When Na5EuO4 in #111 is calculated with r2SCAN, the ρ_calc is 3.51 g/cm3, the E_hull (compound itself excluded from the hull) is 190 meV atom⁻¹ and the E_coh per atom is 3.55 eV per atom.